Simulation summary

formula	symmetry	method	remark	result
WPd12Al3	P4/mmm	r2SCAN	-	calculated band gap 0.0 eV
Ag₂K₂CsCl₇	I4/mmm, No. 139	r2SCAN+rVV10	-	mean Bader charge (Cs) 0.87 e; mean Bader charge (K) 0.88 e; mean Bader charge (Ag) 0.83 e; mean Bader charge (Cl) -0.61 e
ZnCs₂H₄	Pnma, No. 62	r2SCAN	-	nearest neighbours (Zn–H) 1.65 Å; nearest neighbours (Cs–H) 3.09 Å
PbCoSe₂O₆	Pna2₁, No. 33	r2SCAN+U	-	formation energy -1.2 eV per atom
Cu₂TbGe₂	I4/mmm, No. 139	r2SCAN	-	resistivity times mean free path along worst axis 18.0 ×10⁻¹⁶ Ω m²
Au₆Cu₅Rh	Immm, No. 71	r2SCAN	-	mean Bader basin volume (Rh) 15.2 Å³; mean Bader basin volume (Cu) 10.9 Å³; mean Bader basin volume (Au) 17.8 Å³
CrAuSe₂	R3̄m, No. 166	r2SCAN	-	mean Bader charge (Au) 0.07 e; mean Bader charge (Cr) 1.27 e; mean Bader charge (Se) -0.67 e
Mn₄CaP₂	Cmmm, No. 65	r2SCAN	-	log moment slope with log volume 0.71; hydrostatic bulk modulus 67.0 GPa
Bi₂MnZr₄	I4/mcm, No. 140	r2SCAN	-	magnetic moment 0.0 μB per atom
ordered CaGa₀.₅Al₃.₅	P4mm, No. 99	r2SCAN	-	resistivity times mean free path along worst axis 41.9 ×10⁻¹⁶ Ω m²
C₄H₉CdCl₃N₂O	P2₁/c, No. 14	r2SCAN+rVV10	-	distance to the next valence band 0.00 eV
Ag₃Sc₂La₃	Immm, No. 71	r2SCAN	-	plasma frequency 2.85 eV; rms Fermi velocity 3.09 ×10⁵ m/s; resistivity times mean free path 20.1 ×10⁻¹⁶ Ω m²; lowest plasma frequency 1.81 eV; highest plasma frequency 3.52 eV; resistivity times mean free path along best axis 14.0 ×10⁻¹⁶ Ω m²
RhPt₂CuO₆	Cmmm, No. 65	r2SCAN	-	bulk modulus 211 GPa
Mg₃Sr₄	I4/mmm, No. 139	r2SCAN	-	resistivity times mean free path along worst axis 22.0 ×10⁻¹⁶ Ω m²
V₂EuO₆	C2/m, No. 12	r2SCAN	-	spin polarisation of current 100 %
ordered Hf₀.₇₅Ti₀.₂₅O₂	I4̄2m, No. 121	r2SCAN	elastically unstable	elastic constant (C11) 412 GPa; elastic constant (C12) 193 GPa; elastic constant (C13) 101 GPa; elastic constant (C33) 328 GPa; elastic constant (C44) 8.5 GPa; elastic constant (C66) -5.4 GPa
ordered W₀.₅Mo₀.₅SeS	P3̄m1, No. 164	r2SCAN+rVV10	-	gap slope with pressure -25.4 meV/GPa; calculated gap slope with log volume 1.02 eV; calculated least direct gap slope with log volume -1.15 eV; hydrostatic bulk modulus 40.2 GPa
AuPt₂Sr₆	P3̄1m, No. 162	r2SCAN	-	bulk modulus 28 GPa
UPtRbS₃	Cmcm, No. 63	r2SCAN	One compound that might be among its lowest competing phases, Rb2Pt4U6S17 (structure by analogy, space group P4/mnc, with 58 atoms in its primitive cell), went uncalculated, so the energy above the hull may be too low	energy above hull 37 meV/atom
PdHgRbF₆	C2, No. 5	r2SCAN	-	electron density of states mass 14 m_e; effective density of conduction states at 300 K 1.2e+21 per cm³; distance to the next conduction band of its spin 0.95 eV; distance to the conduction bottom of the other spin 0.27 eV; hole mass 39 m_e; hole density of states mass 16 m_e
NaTlSO4	P31c	r2SCAN	-	electrons per atom (filled shells, O 2p) 4.9; band centre from the valence band top (filled shells, O 2p) -2.57 eV
Sc₄CO₂N	I4/mmm, No. 139	r2SCAN	-	interband ε2 (3 eV) 5.4; interband ε2 (5 eV) 5.7
Nb₂TaS₆	C2/m, No. 12	r2SCAN+rVV10	-	wavelength (dip in reflectance) 390 nm; reflectance (dip in reflectance) 22 %
Ga₂Hf₂Y	P4/mbm, No. 127	r2SCAN	-	width of hyperbolic range 0.00 eV; mean interband ε2 from 800 to 2500 nm 32